Calculated properties

According to r²SCAN shifted to the HSE06 gap, K$_2$Mo$_2$O$_3$(O$_2$)$_4$·4H$_2$O in P$\bar{1}$, no. 2 has a direct optical absorption onset E$_{onset}$ at 1 μm⁻¹ of 4.06 eV, a calculated blueshift of the absorption onset from the bandgap of 0.00 eV, a direct optical absorption onset E$_{onset}$ at 10 μm⁻¹ of 4.10 eV, a direct absorption coefficient at 589 nm of 0.00 per μm and a maximum theoretical PV efficiency for a 0.5-micrometer-thick absorber (direct absorption only) of 0.0 %.

At the r²SCAN+rVV10 shifted to the HSE06 gap level, Rb$_2$HfI$_2$Cl$_4$ in I4/mmm, no. 139 shows a refractive index perpendicular to the c axis at 589 nm of 1.88 and a refractive index along the c axis at 589 nm of 1.98.

According to r²SCAN, W2Ir9Pd in P4/mmm has a DOS(E$_F$) of 0.56 per eV per atom.

According to r²SCAN, Sb-121 Mossbauer data on Ce$_3$Cu$_3$Sb$_4$ in I$\bar{4}$3d, no. 220 has a Sb quadrupole interaction eQV_zz of 7.85 mm/s, a main component V$_{zz}$ of the EFG tensor at Sb of -17.9 ×10²¹ V/m² and an antimony electric field gradient (EFG) asymmetry parameter of 0.01.

According to r²SCAN, KNaCmF$_6$ in P$\bar{3}$, no. 147 has a M$_{tot}$ of 6 μB per formula unit and a saturation magnetisation μ_0M_s of 0.55 T.

According to r²SCAN, CeGdZn$_2$As$_2$O$_2$ in P4mm, no. 99 has an average electron effective mass of 0.45 m0.

According to r²SCAN, CrMn$_2$Pt in P4/mmm, no. 123 has an avg. Bader charge (Cr) of 0.59 e, an avg. Bader charge (Mn) of 0.53 e and an avg. Bader charge (Pt) of -1.64 e.

According to r²SCAN, Ta$_2$V$_3$B$_6$ in Cmmm, no. 65 has a C$_{44}$ of 233 GPa, a C$_{55}$ of 262 GPa and a C$_{66}$ of 225 GPa.

At the r²SCAN level, Sc$_2$Co$_3$Ga$_4$ in Fmmm, no. 69 shows a modulus of elasticity in shear of 46.2 GPa, a Young's modulus of 122 GPa, a Poisson's ratio of 0.32, a mass density of 6.74 g/cm3, a bulk modulus B of 115 GPa and a universal elastic anisotropy index of 3.8.

At the r²SCAN shifted to the HSE06 gap + spin-orbit coupling level, Ba2ThCd2Sb4 in C2/m shows a calculated blueshift of the absorption onset from the bandgap of 0.25 eV, a direct optical absorption onset E$_{onset}$ at 10 μm⁻¹ of 1.42 eV, a direct absorption coefficient at 589 nm of 28 per μm and a maximum theoretical PV efficiency for a 0.5-micrometer-thick absorber (direct absorption only) of 2.2 %.

At the r²SCAN level, Cr$_2$C in P$\bar{3}$1m, no. 162 shows a small-sphere absorption in water over the 400–700 nm range of 11 μm²/μm³ and a small-sphere absorption in water over the 700–1350 nm range of 3.1 μm²/μm³.

At the r²SCAN+rVV10 level, TlCeS2 in R-3m shows a Ce–S nearest-neighbor distance of 2.86 Å and a Tl–S nearest-neighbor distance of 3.25 Å.

At the r²SCAN+rVV10 level, SrTe$_2$F$_{10}$ in C2/c, no. 15 shows a modulus of elasticity in shear of 15.7 GPa, a Young's modulus of 41.5 GPa, a Poisson's ratio of 0.32, a mass density of 4.94 g/cm3, a bulk modulus B of 37.2 GPa and a universal elastic anisotropy index of 1.8.

According to r²SCAN, Ga$_2$GeO$_4$ in Ama2, no. 40 has a bulk modulus divided by modulus of rigidity of 1.94, a longitudinal elastic wave velocity (v$_l$) of 4.44 km s⁻¹, a transverse acoustic velocity of 2.45 km s⁻¹, an average sound velocity of 2.73 km s⁻¹, a Debye temperature of 332 K and a κ$_{ph}$,min of 0.87 W/(m·K).

At the r²SCAN level, Rb3Li2RhF9 in P-3m1 shows an average electron effective mass of 23.00 m0.

According to r²SCAN+rVV10, RbCrSnSe$_4$ in Pm, no. 6 has an energy separation to the next valence band of the same spin of 0.00 eV.